{"compound": "ordered Sn0.125Ge0.125Si0.75", "space_group": "#111", "system": "B replacing Ge (B_Ge), on 1 of 4 sublattice sites", "method": "PBE", "cell parameter a [Å]": 5.586, "lattice parameter c [Å]": 5.579, "average of the 4 shortest interatomic distances from the doping site [Å]": 2.089, "relative change in volume per atom [%]": -3.369}
{"compound": "fluorite-type barium fluoride", "system": "Y replacing Ba (Y_Ba), on 1 of 8 sublattice sites", "method": "PET-OMat-S (machine-learned potential)", "substitution energy E_sub [eV]": 1.31}
{"compound": "ordered Ba2Zr0.5Ti0.5SnO6", "space_group": "#139", "method": "PBE", "Voigt–Reuss–Hill shear modulus [GPa]": 92.10, "Hill Young's modulus EH [GPa]": 228.2, "highest zone-center phonon frequency of the computed cell [1/cm]": 722.5, "ΔH_mix relative to Ba2TiSnO6 (P4/mmm) and Ba2ZrSnO6 (P4/mmm) [meV atom⁻¹]": -1.484}
{"compound": "FeNiB2(100) slab", "space_group": "#31", "system": "7.7-Å-thick slab", "method": "PBE", "remark": "doubtful: it includes the strain energy of another functional's geometry", "surface energy σ [J/m^2]": 2.99}
{"compound": "Li2TaSbO6(11-20) slab", "space_group": "#148", "system": "10.4-Å-thick slab", "method": "PBE", "mean distance to the closest neighbouring atom [Å]": 1.938, "vertical distance between the film's topmost and bottommost nuclei [Å]": 9.702, "shortest nearest-neighbor distance [Å]": 1.792}
{"compound": "HfWCN", "space_group": "#156", "method": "PET-OMAD-S (machine-learned potential)", "Voigt–Reuss–Hill shear modulus [GPa]": 172.6, "Hill Young's modulus EH [GPa]": 431.1, "elastic constant C11 [GPa]": 523.1, "elastic constant C12 [GPa]": 141.5, "elastic constant C13 [GPa]": 154.8, "elastic constant C33 [GPa]": 640.7}
{"compound": "boron nitride", "space_group": "#36", "system": "C replacing N (C_N), (11-20)-oriented, in-plane biaxial strain of +1.6%, 1 of 16 sites doped", "method": "PBE", "calculated largest gap near EF [eV]": 4.661, "calculated HOMO-LUMO energy gap ΔEHL [eV]": 0.000, "measured": "undoped BN (phase not stated): band gap 6.4 eV (300 K, indirect)"}
{"compound": "thorium titanate", "space_group": "#15", "system": "neutral Th-on-Ti antisite defect (Th_Ti), 36-atom supercell", "method": "r2SCAN+D3(BJ)", "calculated largest gap near EF [eV]": 3.331, "calculated HOMO-LUMO energy gap ΔEHL [eV]": 3.331}
{"compound": "aluminum phosphide", "space_group": "#119", "system": "Si replacing P (Si_P), (001)-oriented, in-plane biaxial strain of -0.8%, 1 of 27 sites doped", "method": "revPBE+D3(BJ)", "remark": "doubtful: the moment doesn't fit the electron count, so bands are partly filled on this k-mesh", "net μ_spin per cell [Bohr magnetons]": 0.501, "largest local magnetic moment (spin contribution) [Bohr magnetons]": 0.191}
{"compound": "In2GaAs3", "space_group": "I-4m2", "method": "PBE+D3(BJ)", "calculated HOMO-LUMO energy gap ΔEHL [eV]": 0.000}
{"compound": "In2BSb3", "space_group": "Imm2", "system": "(100) surface, 8.4 Å film", "method": "r2SCAN", "electron affinity (EA) [eV]": 4.28}
{"compound": "InGa2As3", "space_group": "#44", "method": "HSEsol", "calculated smallest valence-to-conduction band gap at the same k-point [eV]": 1.069}